Simulation summary

Within DFT-LDA, a (1 1 0) slab of monoclinic MnFeB₈ in P2/m (5.0 Å thick) (remark: doubtful: it includes the strain energy of another functional's geometry) is found to have a γ_surf of 2.16 J/m².